Simulation summary

Calculations on orthorhombic AuKS5 in Ibam (+3.6% shear strain between [010] and [001]) with PBE yield an energy relative to the unstrained cell of 0.439 meV/atom and a shear stress of 0.144 GPa.

Calculations on fcc Ir (at 10 GPa) with PBE yield a density of states within about 0.2 eV of the Fermi level of 0.884 states/eV per atom and a mean Fermi velocity of 8.116 10⁵ m/s.

Calculations on cubic GeTi in F-43m with PBEsol yield a density of 4.186 g/cm³, a mean distance to the nearest neighbour of 2.495 Å, a lattice constant a of 5.761 Å and a mean distance from the Ti site to its 4 nearest neighbours of 2.495 Å. Measurements on GeTi (orthorhombic, Pmm2) find a density of 5.86 g/cm³.

With PBE, we obtain for hexagonal N6Nb5Ta in P-6m2 (+2.4% biaxial strain in the (0001) plane) a strain normal to the (0001) plane of -1.210 %.

With r2SCAN, we obtain for zinc-blende BeS (+1.5% uniaxial strain along [001]) a density of 2.342 g/cm³, a mean distance to the nearest neighbour of 2.115 Å, a shortest distance from Be to its first shell of neighbours of 2.115 Å, a longest distance from Be to its first shell of neighbours of 2.115 Å and a mean transverse strain of -0.408 %. In experiments on unstrained BeS (cubic, F-43m), the density is 2.36 g/cm³ (298 K).

With PET-OMat-S (machine-learned potential), we obtain for monoclinic CrO2Pd in C2/m (-1.5% uniaxial strain along [010]) (remark: doubtful: it relaxed to a cell whose proportions differ from the given one's by over 8%) a volume of 11.8 Å³ per atom.

With PBE, we obtain for ZrPtGe in F-43m (at 6 GPa) a theoretical smallest direct gap of 1.909 eV.

Calculations on rhombohedral C5HfTi3W in R3m (-1% biaxial strain in the (0001) plane) with r2SCAN yield a density of states within about 0.2 eV of the Fermi level of 0.192 states/eV per atom.

With PBE, we obtain for rhombohedral AuLuSSe in R3m a volume of 24.5 Å³ per atom.

With HSE06, we obtain for an isolated sheet of CrGeTe3 (+3.6% biaxial strain in its plane) a largest spin moment on one atom of 3.505 μB.

With LDA, we obtain for TaC in P63/mmc (started as NiAs type) a bulk modulus of 328 GPa. Measurements on TaC (Fm-3m) find a bulk modulus of 330 GPa.

With LDA, we obtain for hexagonal Co6Ge5SiZr in P6mm (-3% biaxial strain in the (0001) plane) (remark: doubtful: the average over energy may be far from the value at the Fermi level itself, and can even change the other way) a density of states within about 0.4 eV of the Fermi level of 0.702 states/eV per atom.

Calculations on monoclinic Br4Ti in C2/c with HSE06 yield a theoretical band gap of 2.69 eV.

With vdW-DF-cx, we obtain for orthorhombic O4SiSn in Cmmm a mean electron mass of 0.24 electron masses.

Calculations on tetragonal AsCu3Se4 in I-42m (-1.5% uniaxial strain along [001]) with PBEsol yield a mean transverse strain of 0.594 %.

With PBEsol, we obtain for orthorhombic Al4CoIr in Cmmm (-0.75% uniaxial strain along [100]) a longest distance from Ir to its first shell of neighbours of 2.689 Å and a mean transverse strain of 0.186 %.